With r2SCAN+SOC, we obtain for Cs5F2H3 [C2/m] (remark: doubtful: it includes the strain energy of another functional's geometry) a formation energy of -1.3 eV/atom.
With LDA, we obtain for intermetallic NbIr [P2/m] a formation energy of -0.5 eV/atom.
With r2SCAN, we obtain for hafnium gold chloride (HfAuCl6) [P-1] (remark: doubtful: it includes the strain energy of another functional's geometry) a formation energy of -1.4 eV/atom.
With SevenNet-l3i5 (machine-learned potential), we obtain for PbCd5Se6 [C2/m] a formation energy of -0.5 eV/atom.
With MACE-MPA-0 (machine-learned potential), we obtain for intermetallic Hf3TaPt8 [Immm] a formation energy of -1.0 eV/atom.
Calculations on bismuth aluminum telluride (BiAlTe3) [P21/m] with r2SCAN yield a formation energy of -0.3 eV/atom.
Calculations on intermetallic La3In2 [Immm] with WC (remark: doubtful: it includes the strain energy of another functional's geometry) yield a formation energy of -0.4 eV/atom.
Calculations on MgP3SbSn2Zn [P1] with BEEF-vdW yield a formation energy of -0.2 eV/atom.